Crystal	Case	Theory	Remark	Result
TiCl<sub>4</sub> adsorbed on a bare InP(110) slab	molecular adsorbate, areal density 0.68 nm⁻²	r2SCAN+rVV10	this method missed its lab check	adsorption energy (negative if bound) -1.27 eV
SiF2I2 adsorbed on Si-terminated MnP-type RhSi(011) (axes b < a < c)	-	RPBE//rev-vdW-DF2	the same calculation in rev-vdW-DF2 missed its lab check	adsorption energy (negative if bound) 0.25 eV; formation energy (against HF(g), SiH4(g), HI(g) and H2(g)) -3.12 eV
BCl<sub>3</sub> adsorbed on α-quartz SiO<sub>2</sub>(0001) with 9.7 × 10¹⁴ geminal silanols per cm²	molecular adsorbate, areal density 0.70 nm⁻²	RPBE-D3//r2SCAN+rVV10	the same calculation in r2SCAN+rVV10 missed its lab check	adsorption energy (negative if bound) -0.42 eV
SnCl<sub>4</sub> on NH-terminated TiN(111), with 1 ML NH in the next-layer N sites	molecular adsorbate, areal density 1.08 nm⁻²	rev-vdW-DF2	not checked against measurements; an idealized termination; at best metastable, as a reacted form is lower in r2SCAN+rVV10	adsorption energy (negative if bound) -1.53 eV
CH<sub>4</sub> on Al-terminated θ-CuAl<sub>2</sub>(001)	-	r2SCAN+rVV10//rev-vdW-DF2	the same calculation in rev-vdW-DF2 missed its lab check	adsorption energy (negative if bound) -0.12 eV
CH<sub>3</sub>C(CH<sub>3</sub>)NH adsorbed on the Mo(110) surface	-	optB88-vdW//rev-vdW-DF2	the same calculation in rev-vdW-DF2 missed its lab check	adsorption energy (negative if bound) -2.08 eV; formation energy (against CH4(g), NH3(g) and H2(g)) 1.00 eV
SiH4 adsorbed on W(110)	-	r2SCAN+rVV10//rev-vdW-DF2	the same calculation in rev-vdW-DF2 missed its lab check	adsorption energy (negative if bound) -3.17 eV
SiF<sub>4</sub> adsorbed on a β-Si<sub>3</sub>N<sub>4</sub>(0001) surface terminated with 6.0 NH<sub>2</sub> nm⁻² and 6.0 NH nm⁻²	molecular adsorbate, areal density 0.67 nm⁻²	HSE06-D3//r2SCAN+rVV10	not checked against measurements	adsorption energy (negative if bound) -0.77 eV
adsorbed CH<sub>2</sub>CHCCH on Al/Ir-terminated IrAl(110)	-	rev-vdW-DF2	this method missed its lab check	adsorption energy (negative if bound) -2.94 eV; formation energy (against CH4(g) and H2(g)) 3.97 eV
NH3 adsorbed on fluorinated bixbyite Y2O3(111), with 9.3 F per nm²	coverage 0.52 per nm², intact	r2SCAN+rVV10	not checked against measurements; one of several forms of this termination	adsorption energy (negative if bound) -1.01 eV
BuNH2 adsorbed on Si(100)-(2×1), with one OH and one H on each dimer, and every OH on the same side of the row	molecular adsorbate, areal density 0.85 nm⁻²	rev-vdW-DF2//r2SCAN+rVV10	not checked against measurements	adsorption energy (negative if bound) -0.93 eV
HNEt2 adsorbed on Ru(0001), with a quarter layer of O in hcp hollows (2×2)	molecular adsorbate, areal density 0.99 nm⁻²	vdW-DF2	not checked against measurements	adsorption energy (negative if bound) -1.14 eV
TiCl4 adsorbed on fluorinated wurtzite ZnO(0001), with 5.6 bridging F per nm²	coverage 0.92 per nm², intact	rev-vdW-DF2//r2SCAN+rVV10	not checked against measurements; partly dissociated, with a bond stretched by over 18%; the slab has an unscreened polarization field; a bond of the surface opens	adsorption energy (negative if bound) -1.88 eV
adsorption of SiCl<sub>4</sub> on bare hexagonal La<sub>2</sub>O<sub>3</sub>(0001)	molecular adsorbate, areal density 0.83 nm⁻²	RPA@PBEsol//r2SCAN+rVV10	not checked against measurements; at best metastable, as a reacted form is lower in r2SCAN+rVV10	adsorption energy (negative if bound) -1.51 eV
CH<sub>2</sub> on clean Ge(100)-p(2×2) with buckled dimers	molecular adsorbate, areal density 0.78 nm⁻²	r2SCAN+rVV10	this method missed its lab check; at best metastable, as a reacted form is lower in r2SCAN+rVV10	adsorption energy (negative if bound) -3.78 eV
atomic oxygen on the bare RuAl(110) surface	1.00 adsorbates per nm²	vdW-DF2	the same calculation in r2SCAN+rVV10 missed its lab check	adsorption energy (negative if bound) -5.93 eV; adsorption energy (against half a free O2 molecule) -3.24 eV
MoCl<sub>5</sub> precursor or reactant on a fluorinated monoclinic HfO<sub>2</sub>(-111) surface with 18.3 fluorine atoms per nm²	molecular adsorbate, areal density 0.76 nm⁻²	rev-vdW-DF2//r2SCAN+rVV10	not checked against measurements; the surface is metastable, as it has a lower form; a bond of the surface opens	adsorption energy (negative if bound) -0.56 eV
SiH<sub>2</sub>Br<sub>2</sub>* on Si-terminated TaSi<sub>2</sub>(10-12)	-	optB88-vdW//rev-vdW-DF2	the same calculation in rev-vdW-DF2 missed its lab check; some starts fell apart, so it may be short-lived	adsorption energy (negative if bound) -0.83 eV; formation energy (against HBr(g), SiH4(g) and H2(g)) -2.40 eV
C<sub>2</sub>H<sub>6</sub>* on Si-terminated NiSi<sub>2</sub>(111)	-	RPBE//rev-vdW-DF2	the same calculation in rev-vdW-DF2 missed its lab check	adsorption energy (negative if bound) 0.11 eV; formation energy (against CH4(g) and H2(g)) 0.93 eV
C<sub>2</sub>H<sub>6</sub> on AlN(0001) terminated by a 3:1 mix of NH<sub>2</sub> and NH<sub>3</sub> on the top Al atoms	molecular adsorbate, areal density 1.00 nm⁻²	r2SCAN+rVV10	not checked against measurements; the slab has an unscreened polarization field	adsorption energy (negative if bound) -0.21 eV
Br2 adsorbed on Si-terminated tetragonal MoSi2(112)	-	RPBE//rev-vdW-DF2	the same calculation in rev-vdW-DF2 missed its lab check	adsorption energy (negative if bound) -1.00 eV; formation energy (against HBr(g) and H2(g)) -0.05 eV
hydroxylated rutile SnO<sub>2</sub>(110) with 4.7 terminal OH and 4.7 bridging OH per nm², with MoO<sub>2</sub>Cl<sub>2</sub> adsorbed	molecular adsorbate, areal density 0.78 nm⁻²	RPBE-D3//r2SCAN+rVV10	not checked against measurements; depends on the slab's thickness	adsorption energy (negative if bound) -0.47 eV
H<sub>2</sub> adsorbate on a hydroxylated In<sub>2</sub>O<sub>3</sub>(111) surface (bixbyite structure) with a bridging OH coverage of 3.4 per nm²	molecular adsorbate, areal density 0.56 nm⁻²	r2SCAN+rVV10	not checked against measurements	adsorption energy (negative if bound) -0.12 eV
SnCl<sub>4</sub>/CoSi<sub>2</sub>(111), clean surface, Si-Co-Si trilayer termination	molecular adsorbate, areal density 0.91 nm⁻²	r2SCAN+rVV10	not checked against measurements; partly dissociated, with a bond stretched by over 18%; at best metastable, as a reacted form is lower in r2SCAN+rVV10	adsorption energy (negative if bound) -1.84 eV